DFT results

DD-PBE0 on HSE06 geometries run on MgO [Fm3̄m, #225], Ti–vacancy defect pair (Ti_Mg–Va_O), spin-3/2 center with net charge -1 and nearly C4v symmetry finished: spin population summed over all Mg atoms = 0.43 electrons, spin population summed over all O atoms = 0.37 electrons, spin population summed over all Ti atoms = 2.20 electrons
HSE run on anatase TiO₂ [I4₁/amd, #141], Mg–N defect pair (Mg_Ti–N_O), spin-1/2 center with charge 0, near-Cs symmetry finished: spin population summed over all Mg atoms = 0.00 electrons, spin population summed over all N atoms = 0.68 electrons, spin population summed over all O atoms = 0.35 electrons, spin population summed over all Ti atoms = -0.02 electrons